Computed values

Q: What does harmonic transition-state theory on r2SCAN+rVV10//rev-vdW-DF2 give for the loss of one I atom from adsorbed MoOI₃ to the Mo(321) surface, leaving MoOI₂* and I* (remark: the same calculation in rev-vdW-DF2 missed its lab check on barriers; a bond is so stretched that an adsorbate may be little more than its pieces; the barrier may be too low, as DFT didn't follow the whole path)?
A: The log10 of the reverse rate coefficient in s⁻¹ per surface site at 300 °C, for unit coverages of the reacting species is 2.8.

Q: What does harmonic transition-state theory on RPBE//rev-vdW-DF2 give for H₂* dissociation to 2 H* on CH₂CHCH₂/Rh(111) at a coverage of 2.0 CH₂CHCH₂/nm² (supercell area of 1.01 nm²)?
A: The log10 of the reverse rate coefficient in s⁻¹ per surface site at 300 °C, for unit coverages of the reacting species is 8.7 and the log10 of the reactive sticking coefficient at 300 °C, neglecting site blocking by the layer is -0.6.

Q: What does harmonic transition-state theory on r2SCAN+rVV10//rev-vdW-DF2 give for dissociation of H from adsorbed SiHOC(CH₃)(CHC(CH₃)(O)), leaving SiOC(CH₃)(CHC(CH₃)(O))* with H* also adsorbed, at Ru(101̄5) (remark: the same calculation in rev-vdW-DF2 missed its lab check on barriers)?
A: The log10 of the reverse rate coefficient in s⁻¹ per surface site at 300 °C, for unit coverages of the reacting species is 5.5.

Task: estimate the harmonic transition-state theory on RPBE//rev-vdW-DF2 result for SiI₃* → SiI₂* + I* on C49 TiSi₂(021) (Si-terminated, a < c < b setting) (remark: an adsorbate has partly split; the surface itself rearranges; DFT didn't follow the whole path; the saddle is mainly another motion than the bond's breaking).
Answer: log10 of the reverse rate coefficient in s⁻¹ per surface site at 300 °C, for unit coverages of the reacting species 5.2